First-principles data

| Compound | Space group | System | Theory | Remark | Result |
|---|---|---|---|---|---|
| Ti3CuPt2 | P4/mmm, no. 123 | - | DFT (PBEsol) | - | C33 267.2 GPa; C44 108.8 GPa; Poisson's ratio (Voigt–Reuss–Hill average) 0.324; aggregate compressional wave velocity V_P 5.053 km s⁻¹; transverse wave speed c_T in a polycrystalline solid 2.577 km s⁻¹; Debye temperature from elastic constants 351.8 K |
| VZn7 | Fm-3m | Mo substituting for V, 1 in 4 | HSE06 hybrid DFT | doubtful | electronic density of states near the Fermi level (within about 0.4 eV) 0.221 states/eV per atom |
| (101) Rb2OsO4 surface | I-42m, no. 121 | 5.1 Å film | MACE-MPA-0 (machine-learned potential) | - | E_surf 0.17 J/m² |
| ZrV4W | F-43m, no. 216 | neutral Zr-on-W antisite (Zr_W), 24-atom cell | vdW-DF | - | electronic density of states near the Fermi level (within about 0.4 eV) 1.339 states/eV per atom |
| HfTa2Te6 | C2/m | sheet, 1 layer | rVV10 | - | cleavage energy E_cl 0.48 J/m² |
| BaCaAg2Zn2 | C2/m, no. 12 | - | vdW-DF3-opt2 | - | electronic density of states near the Fermi level (within about 0.4 eV) 0.632 states/eV per atom |
| Pb2CdSSe2 | C2, no. 5 | - | DFT (PBEsol) | doubtful: it relaxed to a cell whose proportions differ from the given one's by over 8% | volume 25.4 Å³/atom |
| RbAlS2 | Ama2, no. 40 | P-on-S substitution (PS) (5-fold site), 1 in 16 | PBEsol+D3(BJ) | - | M_tot per cell 1 Bohr magnetons; largest local magnetic moment (spin contribution) 0.656 Bohr magnetons |
| (0001) MgAg4Al2 surface | R-3m, no. 166 | 6.9 Å film | DFT (PBEsol) | - | E_surf 0.86 J/m² |
| PtTa2S2Se4 | - | P-on-Se substitution (PSe) (3-fold site) in a sheet, 12.5% P | DFT (PBEsol) | doubtful | work function Φ 5.36 eV |
| stannite-type copper cadmium tin selenide | - | Ta-on-Sn substitution (TaSn), 1 in 4 | DFT (PBEsol) | - | ΔE_sub 0.36 eV |
| BaCaZnP2 | Cmc2_1, no. 36 | Sr-on-Ca substitution (SrCa), 1 in 12 | B3PW91 | - | calculated largest gap near E_F 1.718 eV; calculated energy gap between occupied and unoccupied states 1.718 eV |
| SrTi4O8 | R-3m, no. 166 | Y-on-Sr substitution (YSr), 1 in 4 | r2SCAN+SOC | - | ΔE_sub -0.01 eV |
| copper selenophosphate | P-43m, no. 215 | neutral Se-on-P antisite (SeP), 32-atom cell, from the pure elements | DFT (PBEsol) | - | defect formation enthalpy ΔH_f 0.63 eV |
| Zr3GeO8 | I-42m, no. 121 | Mg-on-Zr substitution (MgZr) (8-fold site), 1 in 6 | DFT (PBEsol) | - | M_tot per cell 1.999 Bohr magnetons; largest local magnetic moment (spin contribution) 0.155 Bohr magnetons |
| Rb3KH4 | Pm-3m, no. 221 | neutral K-site vacancy (VK), 32-atom cell, from the pure elements | PET-OMat-S+D3(BJ) (machine-learned potential) | - | defect formation enthalpy ΔH_f 1.85 eV |
| (110) Nb3In surface | P4/mmm, no. 123 | 9.6 Å film | HSE12s | doubtful: it includes the strain energy of another functional's geometry | E_surf 2.02 J/m² |
| (100) NbCoGe surface | Pnma, no. 62 | 9.4 Å film | HSE03 | doubtful: it includes the strain energy of another functional's geometry | E_surf 2.83 J/m² |
| Ca4PdIn | C2/c | (001) surface, 8.4 Å film | HSE06 hybrid DFT | - | electronic density of states near the Fermi level (within about 0.2 eV) 0.510 states/eV per atom |
| FeIn2Se4 | I-42m | (101) surface, 15.4 Å film | HSE06 hybrid DFT | - | net magnetic moment μ 0.57 μ_B/atom |
| Sr3Fe3Si2SbO14 | P321, no. 150 | Zn-on-Fe substitution (ZnFe), 1 in 6 | r2SCAN meta-GGA | not the ground state | a-axis length 8.255 Å; lattice constant c 5.156 Å; average bond length at the dopant site (4 nearest neighbors) 1.948 Å; relative change in volume per atom -1.184 % |
| Ba3Sr3Mg3Zn2HgN3 | Pmmm, no. 47 | - | BEEF-vdW | - | electronic density of states near the Fermi level (within about 0.4 eV) 0.670 states/eV per atom; alloy formation enthalpy from the Pmmm parent compounds BaSrMgZnN and BaSrMgHgN -0.955 meV/atom |
| Zn3SSe2 | P3m1, no. 156 | neutral S-site vacancy (VS) (site 1 of 2), 36-atom cell | r2SCAN meta-GGA | - | average outward displacement of the defect's nearest neighbors -0.218 Å; maximum change in position of a host atom 0.719 Å |
| NbWS3Se | P2_1/m, no. 11 | two-dimensional (2D) nanosheet, 2 layers | MS1 | - | work function Φ 5.70 eV |
| palmierite-type Ba3Nb2O8 | - | Si-on-O substitution (SiO) (2-fold site), 1 in 32 | DFT (PBEsol) | - | M_tot per cell 2 Bohr magnetons |
| (001) BaAu2SiSe4 surface | I222, no. 23 | 12.4 Å film | HSE06 hybrid DFT | - | calculated band-gap energy 2.15 eV |
| RbCuFCl2 | I4/mcm | - | DFT (PBEsol) | - | calculated band-gap energy 0.00 eV |
| Fe4CoAl | - | (110) film, about 8 Å thick, with In for the outermost Al | HSE06 hybrid DFT | - | electronic density of states near the Fermi level (within about 0.2 eV) 0.340 states/eV per atom; spin polarisation in the vicinity of the Fermi level -32.99 %; largest local magnetic moment (spin contribution) 3.186 Bohr magnetons |
| Hf4TiS4Se6 | P3m1, no. 156 | neutral Hf-site vacancy (VHf) (site 3 of 4), 45-atom cell, from the pure elements | HSE06+D3(BJ) | doubtful: it includes the strain energy of another functional's geometry | defect formation enthalpy ΔH_f 7.85 eV |
| (010) MgLa2Co2 surface | C2/m, no. 12 | 11.4 Å film | HSE06 hybrid DFT | - | calculated band-gap energy 0.00 eV |
| InSiTe3 | P-31m, no. 162 | Bi-on-In substitution (BiIn), 1 in 6 | r2SCAN+rVV10 | - | a-axis length 7.118 Å; lattice constant c 7.282 Å; average bond length at the dopant site (6 nearest neighbors) 3.128 Å; relative change in volume per atom 1.827 % |
| ScMoC2 | P6_3/mmc, no. 194 | - | r2SCAN+rVV10 | - | formation energy per atom -0.53 eV/atom |